DFT results

Compound & Symmetry & Case & Theory & Remark & Result & experimental value \\
\hline
rhombohedral HgAlO$_{2}$ & R$\bar{3}$m, no. 166 & pressurized to 2 GPa & rVV10 & - & density of states N(E) averaged over approximately E$_{F}$ ± 0.2 eV 0.360 states/eV per atom; Fermi velocity averaged over the Fermi surface 3.682 10⁵ m/s & - \\
CuInSn & Cm & - & PET-OMat-S (machine-learned potential) & - & bulk modulus B 57 GPa & - \\
rhombohedral ReSSe & R3m, no. 160 & - & r2SCAN & doubtful: it includes the strain energy of another functional's geometry & heat of formation -0.23 eV atom⁻¹ & - \\
W4S3Se5 & Pm & +3.6% shear strain between [010] and [001] & GW (G0W0@PBE) & - & calculated band-gap energy 1.13 eV & - \\
monoclinic ZrTi$_{3}$Si$_{3}$Ge & Pm, no. 6 & - & MACE-MPA-0 (machine-learned potential) & - & heat of formation -0.74 eV atom⁻¹ & - \\
orthorhombic TiSiO$_{4}$ & Cmmm, no. 65 & +0.8% (001) biaxial strain & rigid-ion Morse (force field) & - & strain energy 1.606 meV atom⁻¹; direction-averaged in-plane stress σ$_{ip}$ (positive for tension) 3.359 GPa & - \\
tetragonal HfZrMoN$_{3}$ & I4mm, no. 107 & - & PBEsol & doubtful & density of states N(E) averaged over approximately E$_{F}$ ± 0.2 eV 0.406 states/eV per atom & - \\
vacancy-ordered double perovskite Rb$_{2}$SnBr$_{6}$ & - & (110) biaxial strain, ε$_{∥}$ = +3%, ε$_{⊥}$ = 0 & PBEsol & - & avg. NN distance r$_{NN}$ 2.876 angstrom; shortest Rb–X distance (X in the first shell) 3.759 angstrom; longest Rb bond length in the first coordination shell 3.871 angstrom & - \\
cubic MgPb$_{2}$TeO$_{6}$ & - & - & TPSS & - & calculated band-gap energy 2.63 eV & - \\
half-Heusler TaRuSb & - & - & LDA+SOC & - & polycrystalline longitudinal sound velocity 5.054 km s⁻¹; isotropic aggregate V$_{S}$ 2.534 km s⁻¹; Debye temperature (elastic) 318.6 K & - \\
orthorhombic TiTa$_{2}$NbO$_{8}$ & Immm, no. 71 & pressurized to 2 GPa & r2SCAN & - & atomic volume 11.4 Å³/atom & - \\
2H delafossite AgAlO$_{2}$ & - & - & r2SCAN & doubtful & harmonic average of the effective mass of holes over crystal directions 5.804 m_e & - \\
hexagonal InGaS$_{3}$ & P6$_{3}$/mmc, no. 194 & - & PET-MAD-S 1.6 (machine-learned potential) & without LO-TO splitting & highest optical phonon frequency at Γ 370 1/cm & - \\
orthorhombic K$_{2}$Se$_{3}$ & Pnma, no. 62 & - & PBEsol & - & calculated band-gap energy 0.76 eV & - \\
Cs2NaYF6 & Fm-3m & - & PBEsol & - & m$_{e}$* 0.44 m_e & - \\
orthorhombic CoZrH$_{3}$ & Cmcm, no. 63 & FM ordering & vdW-DF2 & doubtful & atomic volume 8.5 Å³/atom & - \\
trigonal SnReSe$_{4}$ & P3m1, no. 156 & pressurized to 2 GPa & rev-vdW-DF2 & - & (V − V$_{0}$)/V$_{0}$ -4.768 % & - \\
cubic CdMgV$_{4}$O$_{8}$ & F$\bar{4}$3m, no. 216 & - & LDA & - & total magnetic moment per atom 0.14 Bohr magnetons per atom & - \\
cubic diamond (C) & - & uniaxially strained by -3% along [001] & MACE-MPA-0 (machine-learned potential) & without LO-TO splitting & highest optical phonon frequency at Γ 1212 1/cm & unstrained C (diamond, Fd-3m): highest zone-centre phonon = 1332 cm⁻¹ (single crystal, T2g, Raman) \\
SnO & - & sheet, using the PbO cell parameters & r2SCAN & doubtful & harmonic average of the effective mass of holes over crystal directions 1.557 m_e & - \\
tetragonal CuZrWO$_{6}$ & P4$_{2}$nm, no. 102 & - & PBEsol & - & atomic volume 11.5 Å³/atom & - \\
ZrTaCN & P3m1 & -1.5% biaxial strain in the (0001) plane & PBE & - & density of states N(E) averaged over approximately E$_{F}$ ± 0.2 eV 0.235 states/eV per atom; Fermi velocity averaged over the Fermi surface 5.333 10⁵ m/s; strain energy 10.48 meV atom⁻¹; direction-averaged in-plane stress σ$_{ip}$ (positive for tension) -9.482 GPa & - \\
epsilon-ZrH2 & I4/mmm & - & LDA & - & density of states N(E) averaged over approximately E$_{F}$ ± 0.2 eV 0.216 states/eV per atom; Fermi velocity averaged over the Fermi surface 4.325 10⁵ m/s & - \\
monoclinic HfZrTi$_{2}$O$_{8}$ & Pm, no. 6 & - & RPBE & - & calculated band-gap energy 3.34 eV & - \\
tetragonal K$_{2}$Ni$_{4}$Zn$_{2}$O$_{7}$ & P4$_{2}$/mnm, no. 136 & - & r2SCAN & - & maximum atom-resolved spin moment 1.630 μB & - \\
tetragonal Zn$_{4}$SSe$_{2}$Te & I$\bar{4}$, no. 82 & - & PET-OMAD-S (machine-learned potential) & - & Hill-averaged shear modulus G$_{H}$ 27.53 GPa; Young's modulus E in the Hill approximation 71.80 GPa; C$_{11}$ 83.98 GPa; C$_{12}$ 50.53 GPa; C$_{13}$ 49.26 GPa; C$_{33}$ 83.52 GPa & - \\
BaSrTi2O6 & P4/mmm & - & vdW-DF & - & calculated band-gap energy 1.88 eV & Ba0.5Sr0.5TiO3 (alloy, Pm-3m): optical gap = 3.2 eV (film, spin-coated at 8000 rpm on Si(100), annealed 850 C, reflectance Tauc plot) \\
trigonal Ga$_{4}$Se$_{3}$S & P3m1, no. 156 & - & PBE+D3(BJ) & - & heat of formation -0.60 eV atom⁻¹ & - \\
inverse spinel MgGa2O4 & Imma & -2.4% uniaxial strain along [010] & PBEsol & - & calculated E$_{g}$^dir 2.736 eV & - \\
Ni3Cu3Sn2 & Pm & - & r2SCAN & - & density of states N(E) averaged over approximately E$_{F}$ ± 0.2 eV 0.458 states/eV per atom & - \\
In2GeGa2Te5 & R3m & - & PBEsol & - & cell parameter a 4.241 angstrom; length of lattice vector c 51.30 angstrom; D$_{calc}$ 6.733 g/cm3; avg. NN distance r$_{NN}$ 2.961 angstrom; shortest Te–X distance (X in the first shell) 2.881 angstrom; longest Te bond length in the first coordination shell 3.088 angstrom & - \\
Cu2GaAlSe4 & I-4 & - & PBE & - & calculated band-gap energy 0.38 eV & CuAl0.5Ga0.5Se2 (alloy): band gap = 2.21 eV (single crystal, 10 K, from A exciton series, wavelength-modulated reflectivity) \\